Computed values

compound & symmetry & theory & remark & formation enthalpy [eV atom⁻¹] \\
\hline
Ga$_3$AlP$_2$As$_2$ & P3m1, No. 156 & HSE & doubtful: it includes the strain energy of another functional's geometry & -0.52 \\
In$_2$GaP$_2$Sb & P3m1, No. 156 & GGA-PBEsol & - & -0.10 \\
IrCuZnGa & I$\bar{4}$m2, No. 119 & optPBE-vdW & - & -0.21 \\
In$_4$PAsSb$_2$ & R3m, No. 160 & r²SCAN+rVV10+SOC & - & -0.24 \\
Pb$_2$ZnSnTe$_4$ & R3m, No. 160 & vdW-DF-C09 & doubtful: it includes the strain energy of another functional's geometry & -0.28 \\
MgPdAgIn & F$\bar{4}$3m, No. 216 & AM05 & - & -0.42 \\
PbPo & F$\bar{4}$3m, No. 216 & OFR2 & - & -0.06 \\
ZrAu$_2$In & Pmmm, No. 47 & LDA & - & -0.44 \\
ZnGaAlS$_3$O & P1, No. 1 & GGA-PBEsol & - & -1.16 \\
Ga6N5P & P31m & r²SCAN & - & -0.51 \\
BiAlSb$_2$S$_6$ & R3m, No. 160 & SCAN & doubtful: it includes the strain energy of another functional's geometry & -0.44 \\
CaGaInS$_4$ & P4/nbm, No. 125 & GGA-PBEsol & - & -1.02 \\